Relaxed structures from a DFT study of these cases:
- a 2-atom Co cluster on bare monoclinic WO3(001)
- a single Co adatom on bare monoclinic WO3(001)
- a 3-atom Co cluster on bare monoclinic WO3(001)
- a 4-atom Co cluster on bare monoclinic WO3(001)
- a 5-atom Co cluster on bare monoclinic WO3(001)
- a 6-atom Co cluster on bare monoclinic WO3(001)

They can include metastable forms and reference structures, such as a clean host or a free molecule. Learned potentials proposed many of the starting structures, and made any amorphous part.

A slab (Co5O96W32, net moment 9.6 μB), relaxed in PBEsol with the first 64 atoms held:
133
Lattice="10.4162 0 0 -0.0416 10.4161 0 0 0 34.3" pbc="T T F"
O 4.424 1.112 2
O 9.318 1.441 2.007
O 9.612 6.32 2
O 4.089 6.649 2.007
W 4.149 1.048 3.661
W 9.276 1.123 3.662
O 8.126 4.812 3.746
O 2.88 4.854 3.699
W 4.048 6.331 3.662
W 9.336 6.256 3.661
O 2.897 10.02 3.746
O 8.067 10.062 3.699
O 2.665 2.281 3.782
O 5.56 5.126 3.781
O 7.852 7.489 3.782
O 0.332 10.335 3.781
O 7.857 2.3 4.171
O 0.109 2.528 4.24
O 5.28 2.56 4.194
O 0.368 5.108 4.168
O 2.628 7.508 4.171
O 5.297 7.736 4.24
O 0.051 7.768 4.194
O 5.555 10.316 4.168
W 1.564 3.659 4.407
W 6.673 3.763 4.408
W 6.751 8.867 4.407
W 1.444 8.971 4.408
O 9.296 0.739 5.964
O 3.805 1.02 5.976
O 4.067 5.947 5.964
O 8.992 6.228 5.976
O 1.916 3.687 6.095
O 6.723 4.072 6.104
O 7.103 8.895 6.095
O 1.494 9.28 6.104
W 4.214 0.994 7.665
W 9.344 1.102 7.664
O 0.459 2.131 7.727
O 5.624 2.179 7.666
O 8.207 2.538 7.728
O 0.05 4.708 7.725
W 9.402 6.202 7.665
W 4.115 6.31 7.664
O 5.646 7.339 7.727
O 0.395 7.387 7.666
O 2.978 7.746 7.728
O 5.237 9.916 7.725
O 3.039 2.491 8.233
O 5.211 4.751 8.222
O 2.626 5.152 8.223
O 8.226 7.699 8.233
O -0.018 9.959 8.222
O 7.813 10.36 8.223
W 1.601 3.622 8.293
W 6.707 3.694 8.293
O 7.883 5.107 8.284
W 6.788 8.83 8.293
W 1.478 8.902 8.293
O 2.654 10.315 8.284
O 4.554 1.029 9.857
O 9.432 1.367 9.868
O 9.741 6.237 9.857
O 4.203 6.575 9.868
O 6.735 3.316 10.013
O 1.26 3.58 10.026
O 1.516 8.544 10.034
O 6.425 8.794 10.019
W 4.26 1.012 11.565
W 9.401 1.023 11.568
O 3.063 4.732 11.629
W 4.194 6.218 11.567
W 9.426 6.199 11.572
O 8.246 9.948 11.6
O 2.732 2.109 11.704
O 8.293 4.702 11.694
O 5.7 5.104 11.729
O 7.932 7.353 11.67
O 3.083 9.918 11.725
O 0.466 10.302 11.764
O 7.936 2.118 12.068
O 5.294 2.507 12.065
O 0.482 5.087 12.1
O 2.72 7.327 12.081
O 0.106 7.699 12.111
W 1.592 8.824 12.118
W 6.792 8.805 12.145
O 5.671 10.318 12.066
O 0.131 2.451 12.175
W 1.613 3.584 12.164
W 6.804 3.618 12.18
O 5.321 7.658 12.172
O 9.317 0.652 13.741
O 9.057 6.176 13.669
O 4.147 5.832 13.77
O 4.042 0.993 13.853
O 1.956 3.561 13.921
O 6.773 3.76 13.949
O 7.054 8.887 13.904
O 1.719 9.071 13.96
W 9.498 6.135 15.348
O 0.635 7.203 15.335
W 9.392 0.912 15.436
O 0.131 4.592 15.377
W 4.301 6.113 15.459
W 4.235 0.96 15.56
O 5.737 7.26 15.571
O 0.462 2.018 15.725
O 8.296 2.403 15.752
O 8.456 7.682 15.838
O 5.343 9.925 15.847
O 7.969 5.081 15.864
O 3.177 7.579 15.945
W 1.621 8.841 15.914
O 0.104 9.902 15.941
W 1.591 3.496 16.043
O 5.664 2.087 16.054
O 3.089 2.397 16.087
O 5.317 4.724 16.132
W 6.831 8.777 16.066
W 6.849 3.543 16.194
O 2.735 5.095 16.163
O 2.799 10.245 16.222
O 7.972 10.287 16.158
Co 1.629 6.475 16.948
Co 8.525 5.259 17.741
Co 8.166 7.455 17.732
O 1.218 8.263 17.682
O 1.238 3.535 17.813
O 7.18 3.699 17.924
O 6.645 8.544 17.858
Co 0.209 4.976 18.257
Co 10.281 7.124 18.352

A slab (Co5O96W32, net moment 9.7 μB), relaxed in rev-vdW-DF2 with the first 64 atoms held:
133
Lattice="10.4162 0 0 -0.0416 10.4161 0 0 0 34.3" pbc="T T F"
O 4.424 1.112 2
O 9.318 1.441 2.007
O 9.612 6.32 2
O 4.089 6.649 2.007
W 4.149 1.048 3.661
W 9.276 1.123 3.662
O 8.126 4.812 3.746
O 2.88 4.854 3.699
W 4.048 6.331 3.662
W 9.336 6.256 3.661
O 2.897 10.02 3.746
O 8.067 10.062 3.699
O 2.665 2.281 3.782
O 5.56 5.126 3.781
O 7.852 7.489 3.782
O 0.332 10.335 3.781
O 7.857 2.3 4.171
O 0.109 2.528 4.24
O 5.28 2.56 4.194
O 0.368 5.108 4.168
O 2.628 7.508 4.171
O 5.297 7.736 4.24
O 0.051 7.768 4.194
O 5.555 10.316 4.168
W 1.564 3.659 4.407
W 6.673 3.763 4.408
W 6.751 8.867 4.407
W 1.444 8.971 4.408
O 9.296 0.739 5.964
O 3.805 1.02 5.976
O 4.067 5.947 5.964
O 8.992 6.228 5.976
O 1.916 3.687 6.095
O 6.723 4.072 6.104
O 7.103 8.895 6.095
O 1.494 9.28 6.104
W 4.214 0.994 7.665
W 9.344 1.102 7.664
O 0.459 2.131 7.727
O 5.624 2.179 7.666
O 8.207 2.538 7.728
O 0.05 4.708 7.725
W 9.402 6.202 7.665
W 4.115 6.31 7.664
O 5.646 7.339 7.727
O 0.395 7.387 7.666
O 2.978 7.746 7.728
O 5.237 9.916 7.725
O 3.039 2.491 8.233
O 5.211 4.751 8.222
O 2.626 5.152 8.223
O 8.226 7.699 8.233
O -0.018 9.959 8.222
O 7.813 10.36 8.223
W 1.601 3.622 8.293
W 6.707 3.694 8.293
O 7.883 5.107 8.284
W 6.788 8.83 8.293
W 1.478 8.902 8.293
O 2.654 10.315 8.284
O 4.554 1.029 9.857
O 9.432 1.367 9.868
O 9.741 6.237 9.857
O 4.203 6.575 9.868
O 6.736 3.288 10.014
O 1.226 3.583 10.029
O 1.516 8.514 10.035
O 6.39 8.797 10.02
W 4.236 1.016 11.568
W 9.415 0.985 11.567
O 3.084 4.688 11.601
W 4.207 6.185 11.567
W 9.399 6.206 11.569
O 7.883 7.309 11.631
O 8.27 9.897 11.57
O 2.689 2.071 11.68
O 8.334 4.651 11.692
O 5.74 5.116 11.713
O 3.118 9.87 11.732
O 0.505 10.316 11.747
O 7.911 2.062 12.106
O 5.261 2.53 12.092
O 0.501 5.117 12.145
O 2.687 7.27 12.112
O 0.06 7.723 12.136
W 1.603 8.792 12.149
O 5.694 10.344 12.112
O 0.097 2.462 12.214
W 1.586 3.589 12.173
W 6.821 3.587 12.2
O 5.284 7.671 12.21
W 6.769 8.807 12.158
O 9.323 0.558 13.748
O 8.979 6.176 13.691
O 4.156 5.752 13.781
O 3.977 0.994 13.857
O 1.985 3.552 13.928
O 7.11 8.839 13.91
O 6.804 3.782 13.97
O 1.705 9.066 13.986
W 9.398 0.866 15.44
O 0.107 4.566 15.401
W 9.474 6.106 15.354
O 0.627 7.162 15.402
W 4.305 6.064 15.472
W 4.228 0.927 15.562
O 5.778 7.19 15.576
O 0.504 1.961 15.666
O 8.335 2.396 15.75
O 5.32 9.854 15.781
O 3.205 7.566 15.927
O 5.701 2.017 16.048
W 1.597 3.453 16.044
O 7.975 5.084 16
O 8.483 7.664 15.952
W 1.623 8.803 15.971
O 0.082 9.852 16.012
O 3.121 2.386 16.143
W 6.82 8.74 16.095
W 6.86 3.495 16.244
O 5.31 4.664 16.177
O 2.723 5.079 16.189
O 7.94 10.28 16.173
O 2.792 10.233 16.262
Co 1.654 6.449 17.066
O 1.173 3.514 17.799
O 1.281 8.265 17.767
Co 8.546 5.285 17.889
Co 8.18 7.483 17.887
O 6.59 8.549 17.884
O 7.172 3.601 17.973
Co 0.232 4.981 18.419
Co 10.326 7.157 18.512

A slab (Co5O96W32, net moment 9.4 μB), relaxed in PBEsol with the first 64 atoms held:
133
Lattice="10.4162 0 0 -0.0416 10.4161 0 0 0 34.3" pbc="T T F"
O 4.424 1.112 2
O 9.318 1.441 2.007
O 9.612 6.32 2
O 4.089 6.649 2.007
W 4.149 1.048 3.661
W 9.276 1.123 3.662
O 8.126 4.812 3.746
O 2.88 4.854 3.699
W 4.048 6.331 3.662
W 9.336 6.256 3.661
O 2.897 10.02 3.746
O 8.067 10.062 3.699
O 2.665 2.281 3.782
O 5.56 5.126 3.781
O 7.852 7.489 3.782
O 0.332 10.335 3.781
O 7.857 2.3 4.171
O 0.109 2.528 4.24
O 5.28 2.56 4.194
O 0.368 5.108 4.168
O 2.628 7.508 4.171
O 5.297 7.736 4.24
O 0.051 7.768 4.194
O 5.555 10.316 4.168
W 1.564 3.659 4.407
W 6.673 3.763 4.408
W 6.751 8.867 4.407
W 1.444 8.971 4.408
O 9.296 0.739 5.964
O 3.805 1.02 5.976
O 4.067 5.947 5.964
O 8.992 6.228 5.976
O 1.916 3.687 6.095
O 6.723 4.072 6.104
O 7.103 8.895 6.095
O 1.494 9.28 6.104
W 4.214 0.994 7.665
W 9.344 1.102 7.664
O 0.459 2.131 7.727
O 5.624 2.179 7.666
O 8.207 2.538 7.728
O 0.05 4.708 7.725
W 9.402 6.202 7.665
W 4.115 6.31 7.664
O 5.646 7.339 7.727
O 0.395 7.387 7.666
O 2.978 7.746 7.728
O 5.237 9.916 7.725
O 3.039 2.491 8.233
O 5.211 4.751 8.222
O 2.626 5.152 8.223
O 8.226 7.699 8.233
O -0.018 9.959 8.222
O 7.813 10.36 8.223
W 1.601 3.622 8.293
W 6.707 3.694 8.293
O 7.883 5.107 8.284
W 6.788 8.83 8.293
W 1.478 8.902 8.293
O 2.654 10.315 8.284
O 4.554 1.029 9.857
O 9.432 1.367 9.868
O 9.741 6.237 9.857
O 4.203 6.575 9.868
O 6.738 3.3 10.005
O 1.264 3.59 10.024
O 1.518 8.524 10.014
O 6.431 8.806 10.013
W 4.244 1.013 11.565
W 9.431 1.011 11.568
W 4.215 6.22 11.569
W 9.413 6.22 11.571
O 8.243 9.955 11.632
O 2.74 2.13 11.704
O 3.06 4.743 11.659
O 8.293 4.713 11.689
O 5.703 5.088 11.694
O 7.934 7.369 11.67
O 3.078 9.927 11.709
O 0.47 10.292 11.717
O 7.957 2.123 12.085
O 5.306 2.494 12.091
O 0.473 5.09 12.118
O 2.737 7.332 12.095
O 0.106 7.692 12.115
O 5.333 7.663 12.148
O 5.662 10.319 12.092
O 0.141 2.454 12.152
W 1.605 3.605 12.169
W 6.819 3.603 12.181
W 1.602 8.815 12.17
W 6.791 8.826 12.18
O 9.409 0.657 13.749
O 9.023 6.186 13.698
O 4.263 5.868 13.756
O 3.975 0.964 13.872
O 1.921 3.546 13.937
O 6.799 3.797 13.944
O 7.041 8.86 13.934
O 1.682 9.082 13.945
W 9.455 0.908 15.448
O 0.164 4.694 15.44
W 9.493 6.167 15.364
O 0.521 7.299 15.403
W 4.266 6.122 15.455
W 4.192 0.956 15.575
O 8.309 2.404 15.723
O 0.47 2.067 15.762
O 5.719 7.303 15.753
O 3.146 7.604 15.751
O 5.648 2.103 15.937
O 8.408 7.688 15.942
O 5.348 9.948 15.927
W 1.642 3.561 16.026
O 2.814 5.05 15.993
O 7.994 5.096 15.971
W 1.64 8.755 16.031
O 0.136 9.921 15.991
O 5.372 4.747 16.12
O 7.987 10.301 16.122
O 3.081 2.37 16.191
W 6.846 3.528 16.16
W 6.816 8.796 16.157
O 2.802 10.21 16.234
O 1.172 3.831 17.735
O 1.371 8.258 17.735
O 7.078 3.517 17.928
Co 8.326 5.037 17.878
Co 8.342 7.379 17.863
O 6.819 8.603 17.935
Co -0.009 5 18.492
Co 0.11 7.148 18.466
Co 8.796 6.277 19.671

A slab (Co5O96W32, net moment 9.4 μB), relaxed in rev-vdW-DF2 with the first 64 atoms held:
133
Lattice="10.4162 0 0 -0.0416 10.4161 0 0 0 34.3" pbc="T T F"
O 4.424 1.112 2
O 9.318 1.441 2.007
O 9.612 6.32 2
O 4.089 6.649 2.007
W 4.149 1.048 3.661
W 9.276 1.123 3.662
O 8.126 4.812 3.746
O 2.88 4.854 3.699
W 4.048 6.331 3.662
W 9.336 6.256 3.661
O 2.897 10.02 3.746
O 8.067 10.062 3.699
O 2.665 2.281 3.782
O 5.56 5.126 3.781
O 7.852 7.489 3.782
O 0.332 10.335 3.781
O 7.857 2.3 4.171
O 0.109 2.528 4.24
O 5.28 2.56 4.194
O 0.368 5.108 4.168
O 2.628 7.508 4.171
O 5.297 7.736 4.24
O 0.051 7.768 4.194
O 5.555 10.316 4.168
W 1.564 3.659 4.407
W 6.673 3.763 4.408
W 6.751 8.867 4.407
W 1.444 8.971 4.408
O 9.296 0.739 5.964
O 3.805 1.02 5.976
O 4.067 5.947 5.964
O 8.992 6.228 5.976
O 1.916 3.687 6.095
O 6.723 4.072 6.104
O 7.103 8.895 6.095
O 1.494 9.28 6.104
W 4.214 0.994 7.665
W 9.344 1.102 7.664
O 0.459 2.131 7.727
O 5.624 2.179 7.666
O 8.207 2.538 7.728
O 0.05 4.708 7.725
W 9.402 6.202 7.665
W 4.115 6.31 7.664
O 5.646 7.339 7.727
O 0.395 7.387 7.666
O 2.978 7.746 7.728
O 5.237 9.916 7.725
O 3.039 2.491 8.233
O 5.211 4.751 8.222
O 2.626 5.152 8.223
O 8.226 7.699 8.233
O -0.018 9.959 8.222
O 7.813 10.36 8.223
W 1.601 3.622 8.293
W 6.707 3.694 8.293
O 7.883 5.107 8.284
W 6.788 8.83 8.293
W 1.478 8.902 8.293
O 2.654 10.315 8.284
O 4.554 1.029 9.857
O 9.432 1.367 9.868
O 9.741 6.237 9.857
O 4.203 6.575 9.868
O 6.741 3.271 10.007
O 1.23 3.592 10.026
O 1.519 8.489 10.015
O 6.4 8.808 10.018
W 4.221 1.01 11.567
W 9.446 0.978 11.567
O 3.082 4.696 11.621
W 4.227 6.185 11.568
W 9.391 6.219 11.568
O 7.886 7.32 11.632
O 8.267 9.906 11.606
O 2.699 2.084 11.681
O 8.333 4.659 11.684
O 5.743 5.097 11.672
O 3.118 9.87 11.7
O 0.511 10.304 11.688
O 7.929 2.064 12.124
O 5.273 2.51 12.122
O 2.706 7.272 12.131
O 0.063 7.712 12.141
O 5.686 10.338 12.143
O 0.107 2.463 12.192
W 1.586 3.607 12.181
W 6.832 3.571 12.197
O 0.492 5.117 12.161
O 5.299 7.671 12.195
W 1.612 8.782 12.182
W 6.776 8.822 12.191
O 8.934 6.181 13.717
O 9.427 0.565 13.752
O 4.261 5.76 13.757
O 3.898 0.946 13.874
O 1.957 3.537 13.941
O 7.112 8.811 13.944
O 6.826 3.822 13.961
O 1.684 9.095 13.953
O 0.127 4.65 15.448
W 9.464 6.145 15.366
O 0.526 7.251 15.387
W 9.469 0.86 15.452
W 4.274 6.072 15.454
W 4.168 0.93 15.573
O 0.506 2.013 15.735
O 8.344 2.389 15.706
O 5.764 7.236 15.701
O 3.181 7.594 15.72
O 5.671 2.048 15.9
O 5.327 9.883 15.881
O 2.785 5.055 16.037
O 0.121 9.862 16.045
W 1.631 3.54 16.057
O 8.011 5.083 16.113
O 8.452 7.647 16.091
W 1.649 8.708 16.057
O 7.967 10.285 16.135
O 3.099 2.37 16.22
W 6.856 3.476 16.18
O 5.36 4.692 16.158
W 6.803 8.765 16.153
O 2.788 10.189 16.282
O 1.15 3.765 17.773
O 1.403 8.179 17.758
O 7.068 3.408 17.949
O 6.769 8.559 17.928
Co 8.303 4.984 18.065
Co 8.333 7.345 18.076
Co 0 4.952 18.593
Co 0.118 7.125 18.565
Co 8.819 6.208 19.866

A slab (Co6O96W32, net moment 12 μB), relaxed in r2SCAN+rVV10 with the first 64 atoms held:
134
Lattice="10.4162 0 0 -0.0416 10.4161 0 0 0 34.3" pbc="T T F"
O 4.424 1.112 2
O 9.318 1.441 2.007
O 9.612 6.32 2
O 4.089 6.649 2.007
W 4.149 1.048 3.661
W 9.276 1.123 3.662
O 8.126 4.812 3.746
O 2.88 4.854 3.699
W 4.048 6.331 3.662
W 9.336 6.256 3.661
O 2.897 10.02 3.746
O 8.067 10.062 3.699
O 2.665 2.281 3.782
O 5.56 5.126 3.781
O 7.852 7.489 3.782
O 0.332 10.335 3.781
O 7.857 2.3 4.171
O 0.109 2.528 4.24
O 5.28 2.56 4.194
O 0.368 5.108 4.168
O 2.628 7.508 4.171
O 5.297 7.736 4.24
O 0.051 7.768 4.194
O 5.555 10.316 4.168
W 1.564 3.659 4.407
W 6.673 3.763 4.408
W 6.751 8.867 4.407
W 1.444 8.971 4.408
O 9.296 0.739 5.964
O 3.805 1.02 5.976
O 4.067 5.947 5.964
O 8.992 6.228 5.976
O 1.916 3.687 6.095
O 6.723 4.072 6.104
O 7.103 8.895 6.095
O 1.494 9.28 6.104
W 4.214 0.994 7.665
W 9.344 1.102 7.664
O 0.459 2.131 7.727
O 5.624 2.179 7.666
O 8.207 2.538 7.728
O 0.05 4.708 7.725
W 9.402 6.202 7.665
W 4.115 6.31 7.664
O 5.646 7.339 7.727
O 0.395 7.387 7.666
O 2.978 7.746 7.728
O 5.237 9.916 7.725
O 3.039 2.491 8.233
O 5.211 4.751 8.222
O 2.626 5.152 8.223
O 8.226 7.699 8.233
O -0.018 9.959 8.222
O 7.813 10.36 8.223
W 1.601 3.622 8.293
W 6.707 3.694 8.293
O 7.883 5.107 8.284
W 6.788 8.83 8.293
W 1.478 8.902 8.293
O 2.654 10.315 8.284
O 4.554 1.029 9.857
O 9.432 1.367 9.868
O 9.741 6.237 9.857
O 4.203 6.575 9.868
O 6.723 3.288 9.985
O 1.215 3.569 9.997
O 1.502 8.515 10.006
O 6.388 8.78 9.992
O 8.207 9.933 11.536
W 4.235 1.018 11.56
W 9.39 0.986 11.56
O 3.042 4.705 11.561
O 8.284 4.683 11.646
W 4.176 6.184 11.559
W 9.401 6.2 11.56
O 7.918 7.344 11.635
O 2.717 2.1 11.662
O 5.684 5.075 11.724
O 3.064 9.9 11.691
O 0.438 10.287 11.762
O 7.926 2.112 12.082
O 5.296 2.49 12.1
O 0.47 5.075 12.111
O 2.715 7.3 12.074
O 0.092 7.684 12.132
W 1.593 8.803 12.14
O 5.649 10.289 12.084
O 0.128 2.428 12.204
W 1.583 3.58 12.16
W 6.813 3.607 12.211
O 5.319 7.635 12.201
W 6.766 8.796 12.15
O 9.211 0.562 13.715
O 8.983 6.118 13.661
O 3.979 0.954 13.82
O 4.076 5.771 13.764
O 2 3.574 13.895
O 7.115 8.87 13.902
O 6.818 3.816 13.971
O 1.746 9.03 13.96
W 9.468 6.107 15.314
W 9.39 0.912 15.38
O 0.483 1.985 15.433
O 0.117 4.587 15.418
W 4.273 6.062 15.444
O 0.62 7.159 15.358
O 5.732 7.227 15.44
W 4.237 0.93 15.512
O 8.305 2.372 15.763
O 8.495 7.677 15.85
O 5.369 9.893 15.783
O 5.668 2.081 15.932
W 1.669 8.774 15.894
W 1.598 3.44 15.961
O 8.01 5.105 16.02
W 6.806 8.71 15.978
O 0.098 9.929 15.983
O 3.079 2.311 16.089
O 2.721 5.02 16.143
O 3.2 7.5 16.053
W 6.841 3.527 16.192
O 5.335 4.727 16.157
O 2.84 10.165 16.214
O 8.025 10.209 16.25
Co 1.643 6.409 17.108
Co 9.488 8.789 17.276
O 1.115 3.391 17.684
O 1.027 8.246 17.69
O 6.649 8.346 17.731
O 7.112 3.604 17.918
Co 8.434 5.261 17.953
Co 0.184 4.815 18.398
Co 10.226 7.01 18.543
Co 7.97 7.374 18.607

A slab (Co6O96W32, net moment 13.3 μB), relaxed in r2SCAN+rVV10 with the first 64 atoms held:
134
Lattice="10.4162 0 0 -0.0416 10.4161 0 0 0 34.3" pbc="T T F"
O 4.424 1.112 2
O 9.318 1.441 2.007
O 9.612 6.32 2
O 4.089 6.649 2.007
W 4.149 1.048 3.661
W 9.276 1.123 3.662
O 8.126 4.812 3.746
O 2.88 4.854 3.699
W 4.048 6.331 3.662
W 9.336 6.256 3.661
O 2.897 10.02 3.746
O 8.067 10.062 3.699
O 2.665 2.281 3.782
O 5.56 5.126 3.781
O 7.852 7.489 3.782
O 0.332 10.335 3.781
O 7.857 2.3 4.171
O 0.109 2.528 4.24
O 5.28 2.56 4.194
O 0.368 5.108 4.168
O 2.628 7.508 4.171
O 5.297 7.736 4.24
O 0.051 7.768 4.194
O 5.555 10.316 4.168
W 1.564 3.659 4.407
W 6.673 3.763 4.408
W 6.751 8.867 4.407
W 1.444 8.971 4.408
O 9.296 0.739 5.964
O 3.805 1.02 5.976
O 4.067 5.947 5.964
O 8.992 6.228 5.976
O 1.916 3.687 6.095
O 6.723 4.072 6.104
O 7.103 8.895 6.095
O 1.494 9.28 6.104
W 4.214 0.994 7.665
W 9.344 1.102 7.664
O 0.459 2.131 7.727
O 5.624 2.179 7.666
O 8.207 2.538 7.728
O 0.05 4.708 7.725
W 9.402 6.202 7.665
W 4.115 6.31 7.664
O 5.646 7.339 7.727
O 0.395 7.387 7.666
O 2.978 7.746 7.728
O 5.237 9.916 7.725
O 3.039 2.491 8.233
O 5.211 4.751 8.222
O 2.626 5.152 8.223
O 8.226 7.699 8.233
O -0.018 9.959 8.222
O 7.813 10.36 8.223
W 1.601 3.622 8.293
W 6.707 3.694 8.293
O 7.883 5.107 8.284
W 6.788 8.83 8.293
W 1.478 8.902 8.293
O 2.654 10.315 8.284
O 4.554 1.029 9.857
O 9.432 1.367 9.868
O 9.741 6.237 9.857
O 4.203 6.575 9.868
O 6.726 3.296 10.001
O 1.216 3.572 10.014
O 1.509 8.519 10.024
O 6.386 8.785 10.008
O 8.219 9.927 11.529
W 4.233 1.021 11.554
W 9.392 0.981 11.553
O 3.056 4.697 11.556
W 4.173 6.178 11.552
W 9.398 6.202 11.554
O 7.91 7.336 11.621
O 2.708 2.089 11.653
O 8.298 4.681 11.652
O 5.702 5.091 11.718
O 3.078 9.9 11.705
O 0.449 10.295 11.746
O 7.921 2.104 12.072
O 5.284 2.501 12.088
W 1.571 3.579 12.125
O 0.477 5.087 12.106
O 2.71 7.283 12.065
O 0.086 7.69 12.127
W 1.593 8.797 12.104
W 6.755 8.795 12.114
O 5.66 10.306 12.084
O 0.113 2.437 12.2
W 6.811 3.603 12.18
O 5.313 7.639 12.196
O 9.219 0.55 13.699
O 8.98 6.129 13.653
O 3.983 0.973 13.812
O 4.081 5.759 13.752
O 1.992 3.568 13.867
O 6.816 3.811 13.945
O 7.121 8.855 13.872
O 1.736 9.031 13.941
W 9.475 6.111 15.303
O 0.624 7.159 15.35
W 9.389 0.912 15.363
O 0.494 1.975 15.424
O 0.114 4.583 15.404
W 4.273 6.055 15.429
O 5.739 7.218 15.43
W 4.245 0.934 15.502
O 8.317 2.387 15.723
O 5.374 9.889 15.734
O 8.518 7.695 15.842
O 5.681 2.069 15.947
W 1.605 3.438 15.933
W 6.809 8.707 15.938
W 1.679 8.784 15.864
O 8.005 5.116 15.994
O 3.206 7.508 16.026
O 0.094 9.927 15.975
O 3.103 2.338 16.066
O 5.335 4.717 16.142
O 2.714 5.027 16.119
W 6.848 3.532 16.172
O 2.846 10.183 16.206
O 8.021 10.221 16.216
Co 1.652 6.418 17.094
Co 9.503 8.782 17.264
O 1.12 3.377 17.655
O 1.038 8.247 17.666
O 6.655 8.359 17.695
O 7.138 3.61 17.897
Co 8.434 5.266 17.938
Co 0.19 4.815 18.352
Co 10.232 7.01 18.531
Co 7.973 7.387 18.588

A slab (Co6O96W32, net moment 13.3 μB), relaxed in r2SCAN+rVV10 with the first 64 atoms held:
134
Lattice="10.4162 0 0 -0.0416 10.4161 0 0 0 34.3" pbc="T T F"
O 4.424 1.112 2
O 9.318 1.441 2.007
O 9.612 6.32 2
O 4.089 6.649 2.007
W 4.149 1.048 3.661
W 9.276 1.123 3.662
O 8.126 4.812 3.746
O 2.88 4.854 3.699
W 4.048 6.331 3.662
W 9.336 6.256 3.661
O 2.897 10.02 3.746
O 8.067 10.062 3.699
O 2.665 2.281 3.782
O 5.56 5.126 3.781
O 7.852 7.489 3.782
O 0.332 10.335 3.781
O 7.857 2.3 4.171
O 0.109 2.528 4.24
O 5.28 2.56 4.194
O 0.368 5.108 4.168
O 2.628 7.508 4.171
O 5.297 7.736 4.24
O 0.051 7.768 4.194
O 5.555 10.316 4.168
W 1.564 3.659 4.407
W 6.673 3.763 4.408
W 6.751 8.867 4.407
W 1.444 8.971 4.408
O 9.296 0.739 5.964
O 3.805 1.02 5.976
O 4.067 5.947 5.964
O 8.992 6.228 5.976
O 1.916 3.687 6.095
O 6.723 4.072 6.104
O 7.103 8.895 6.095
O 1.494 9.28 6.104
W 4.214 0.994 7.665
W 9.344 1.102 7.664
O 0.459 2.131 7.727
O 5.624 2.179 7.666
O 8.207 2.538 7.728
O 0.05 4.708 7.725
W 9.402 6.202 7.665
W 4.115 6.31 7.664
O 5.646 7.339 7.727
O 0.395 7.387 7.666
O 2.978 7.746 7.728
O 5.237 9.916 7.725
O 3.039 2.491 8.233
O 5.211 4.751 8.222
O 2.626 5.152 8.223
O 8.226 7.699 8.233
O -0.018 9.959 8.222
O 7.813 10.36 8.223
W 1.601 3.622 8.293
W 6.707 3.694 8.293
O 7.883 5.107 8.284
W 6.788 8.83 8.293
W 1.478 8.902 8.293
O 2.654 10.315 8.284
O 4.554 1.029 9.857
O 9.432 1.367 9.868
O 9.741 6.237 9.857
O 4.203 6.575 9.868
O 6.751 3.279 10.017
O 1.221 3.584 10.011
O 1.509 8.482 9.997
O 6.415 8.783 10.016
W 4.2 0.989 11.553
W 9.44 0.969 11.553
O 3.045 4.725 11.585
W 4.204 6.184 11.553
W 9.411 6.221 11.55
O 3.076 9.883 11.634
O 8.252 9.91 11.574
O 2.731 2.131 11.659
O 8.316 4.686 11.671
O 5.699 5.083 11.665
O 7.904 7.311 11.673
O 0.492 10.284 11.672
O 7.96 2.069 12.101
O 5.323 2.482 12.126
W 6.83 3.566 12.073
O 0.47 5.099 12.095
O 2.719 7.301 12.103
O 0.067 7.701 12.085
W 6.77 8.811 12.133
O 5.669 10.303 12.089
O 0.138 2.429 12.186
W 1.577 3.606 12.153
O 5.32 7.648 12.194
W 1.596 8.782 12.165
O 9.416 0.499 13.734
O 3.849 0.872 13.67
O 4.149 5.728 13.733
O 9.137 6.185 13.791
O 1.885 3.637 13.91
O 6.922 3.916 13.895
O 7.145 8.838 13.896
O 1.597 9.009 13.925
O 5.179 2.636 15.335
W 9.449 0.876 15.407
W 4.182 1.033 15.354
W 4.174 6.166 15.389
O 5.285 7.666 15.397
W 9.351 6.221 15.485
O 5.779 0.023 15.582
O 7.94 2.051 15.617
O 0.066 2.417 15.581
O 2.718 7.243 15.75
W 6.851 3.649 15.795
O 0.435 5.078 15.767
O 2.641 2.003 15.885
O 0.093 7.634 15.937
W 6.746 8.757 15.947
O 3.183 9.877 15.889
W 1.493 3.591 16.042
O 7.924 7.311 16.015
O 0.434 10.282 16.032
W 1.59 8.765 16.126
O 3.116 4.687 16.183
O 8.303 4.75 16.151
O 5.613 5.205 16.191
O 8.223 10.026 16.268
Co 6.854 1.017 17.086
Co 4.571 3.671 17.122
O 6.396 2.907 17.603
O 6.297 8.653 17.683
O 1.347 3.394 17.807
Co 3.332 10.284 17.848
O 1.857 8.846 17.861
Co 2.817 2.136 17.968
Co 5.048 1.754 18.385
Co 5.425 9.979 18.598
